Simulation summary

r2SCAN on r2SCAN+rVV10 geometries gives an F atom (bonded to 3 La of the surface; F-surface La 2.46 to 2.59 Å) of reacted XeF2 (split into Xe (on La) and 2 × F (on La)) on bare hexagonal La2O3(0001) (coverage 0.83 per nm²) (remark: other products may be lower) a Q$_{Bader}$ of F (ground state) of -0.82 e. r2SCAN on r2SCAN+rVV10 geometries predicts that an F atom (bonded to Hf; one of 4 alike) of intact adsorbed HfF4 on amorphous SiO$_{2}$ terminated with 2.1 OSiMe3 and 2.1 OH per nm² (0.69 nm⁻² coverage) (remark: one small patch, and a learned potential made the glass; the surface is metastable, as it has a lower form) has a Q$_{Bader}$ of F (ground state) of -0.74 e, a q$_{Bader}$(F) with the core hole (hole charge included) of 0.02 e, a core-hole-induced increase in the adsorbate's Bader electron count (overestimates CT) of 0.10 and a full span of initial-state F 1s XPS shifts within the set of like atoms (highest − lowest) of 0.24 eV. r²SCAN predicts that Nb on Hf's site next to interstitial F in monoclinic HfO2 (P21/c) (charge 0, atom: F with 3 Hf at 2.14 to 2.46 Å and 6 O at 2.26 to 2.57 Å, part of the defect) has a QTAIM atomic charge of F in the ground state of -0.79 e.